Calculated properties

| Formula | Space group | Case | Functional | Remark | DOS within ~0.4 eV of E_F [states/eV per atom] |
|---|---|---|---|---|---|
| PdNi5Al6 | C2/m, No. 12 | biaxially strained by -0.75% in the (010) plane | SCAN | - | 0.395 |
| filled skutterudite LaFe4P12 | - | biaxially strained by -1% in the (001) plane | vdW-DF2 | doubtful | 0.288 |
| Mo2SeTe3 | Pm | - | DFT-LDA | - | 0.345 |
| ordered Ta0.75Nb0.25N | Cm, No. 8 | - | GGA-PBEsol | - | 0.174 |